{"formula": "Zn2GaPN4", "sg": "I-4, #82", "xc": "HSE", "min[E_CB2(k) − E_CB1(k)] for k near the CBM (HSE06, up to 5 eV) [eV]": 0.75}
{"formula": "Ba2InAlO5", "sg": "P6_3/mmc, #194", "xc": "HSE", "min[E_CB2(k) − E_CB1(k)] for k near the CBM (HSE06, up to 5 eV) [eV]": 0.19}
{"formula": "La2ZnPdO6", "sg": "P2_1/c, #14", "xc": "HSE", "min[E_CB2(k) − E_CB1(k)] for k near the CBM (HSE06, up to 5 eV) [eV]": 0.01}
{"formula": "PrIO5", "sg": "C2/c, #15", "case": "carriers: electrons", "xc": "HSE", "remark": "without spin-orbit coupling", "min[E_CB2(k) − E_CB1(k)] for k near the CBM (HSE06, up to 5 eV) [eV]": 1.92}
{"formula": "barium indium niobate", "sg": "Fm-3m, #225", "xc": "HSE", "min[E_CB2(k) − E_CB1(k)] for k near the CBM (HSE06, up to 5 eV) [eV]": 0.00}
{"formula": "SrCdO2", "sg": "Pnma, #62", "case": "carriers: electrons", "xc": "HSE", "min[E_CB2(k) − E_CB1(k)] for k near the CBM (HSE06, up to 5 eV) [eV]": 1.49}
{"formula": "Sr2ScGaO5", "sg": "Ima2, #46", "xc": "HSE", "min[E_CB2(k) − E_CB1(k)] for k near the CBM (HSE06, up to 5 eV) [eV]": 1.09}
{"formula": "Sr2MgTeO6", "sg": "C2/m, #12", "xc": "HSE", "min[E_CB2(k) − E_CB1(k)] for k near the CBM (HSE06, up to 5 eV) [eV]": 2.83}
{"formula": "Pr2VO4(AsO4)", "sg": "I-4m2, #119", "xc": "HSE", "remark": "without spin-orbit coupling", "min[E_CB2(k) − E_CB1(k)] for k near the CBM (HSE06, up to 5 eV) [eV]": 0.38}
{"formula": "LaYO2(O2)", "sg": "Cm, #8", "xc": "HSE", "min[E_CB2(k) − E_CB1(k)] for k near the CBM (HSE06, up to 5 eV) [eV]": 0.89}
{"formula": "InV3O9", "sg": "P2_1/m, #11", "xc": "HSE", "min[E_CB2(k) − E_CB1(k)] for k near the CBM (HSE06, up to 5 eV) [eV]": 0.42}
{"formula": "MgZnSnO4", "sg": "P4_322, #95", "case": "carriers: electrons", "xc": "HSE", "min[E_CB2(k) − E_CB1(k)] for k near the CBM (HSE06, up to 5 eV) [eV]": 2.43}
{"formula": "Bi6MoO12", "sg": "R-3, #148", "xc": "HSE", "min[E_CB2(k) − E_CB1(k)] for k near the CBM (HSE06, up to 5 eV) [eV]": 0.28}
{"formula": "Mg6TiO8", "sg": "Fm-3m", "xc": "HSE", "min[E_CB2(k) − E_CB1(k)] for k near the CBM (HSE06, up to 5 eV) [eV]": 0.00}
{"formula": "PrZrO2N", "sg": "P2_1/c, #14", "xc": "HSE", "remark": "without spin-orbit coupling", "min[E_CB2(k) − E_CB1(k)] for k near the CBM (HSE06, up to 5 eV) [eV]": 0.11}
{"formula": "HfGe2O6", "sg": "C2/c, #15", "xc": "HSE", "min[E_CB2(k) − E_CB1(k)] for k near the CBM (HSE06, up to 5 eV) [eV]": 1.59}
{"formula": "BaNdGaO4", "sg": "P212121", "xc": "HSE", "remark": "without spin-orbit coupling", "min[E_CB2(k) − E_CB1(k)] for k near the CBM (HSE06, up to 5 eV) [eV]": 0.02}
{"formula": "ordered InAs0.5P0.5", "sg": "P-4m2, #115", "case": "carriers: electrons", "xc": "HSE", "min[E_CB2(k) − E_CB1(k)] for k near the CBM (HSE06, up to 5 eV) [eV]": 1.34}